Calculated properties

Formula; Space group; Case; Theory; Remark; Total spin magnetic moment of the cell [μ_B]; Largest on-site spin moment [μ_B]
copper(I) nitride; Pm3̄m, No. 221; Cr atom occupying a Cu lattice site, 1 in 24; PBEsol; doubtful: the moment doesn't fit the electron count, so bands are partly filled on this k-mesh; 3.936; 2.665
Ba₂LaO₆Ru; P1̄, No. 2; Ir atom occupying a Ru lattice site, 1 in 4; PBEsol; "not the ground state; doubtful: the moment doesn't fit the electron count, so bands are partly filled on this k-mesh"; 6.779; 1.617
Ba2UNiO6; Fm-3m; neutral U vacancy, 40-atom cell; r²SCAN; -; 7.997; 1.645
Ruddlesden–Popper O₇Sr₃Ti₂; -; In atom occupying a Sr lattice site (12-fold site), 1 in 6; PBEsol+U; doubtful; 0.375; 0.187
Ga₂MnO₈W; Cmmm, No. 65; neutral H interstitial, 24-atom cell; r²SCAN; -; 7; 3.341
Sr2ZnSi2O7; P-421m; In substituting for Zn, 1 in 4; r²SCAN; -; 1; 0.167
Br₆K₂RbSb; R3, No. 146; neutral vacancy on the Rb sublattice, 40-atom cell; r²SCAN; -; 1; 0.060
O₆PbRuTe; P312, No. 149; neutral Li interstitial, 27-atom cell; r²SCAN; -; 5; 1.111
YGaAl2N4; Pm; neutral N vacancy (next to 1 Al, 2 Ga and 1 Y), 32-atom cell; r²SCAN+D3(BJ)-ATM; -; 1; 0.067
AuK₅O₂Te; P4/mmm, No. 123; Pb atom occupying an Au lattice site, 1 in 4; r²SCAN+rVV10; -; 1; 0.068
CsI₆RbSn; F4̄3m, No. 216; Fe atom occupying a Sn lattice site, 1 in 4; SOGGA; doubtful: the moment doesn't fit the electron count, so bands are partly filled on this k-mesh; 2.25; 2.227
stannite Cu₂HgSiTe₄; -; Mn atom occupying a Hg lattice site, 1 in 4; r²SCAN; -; 5; 4.507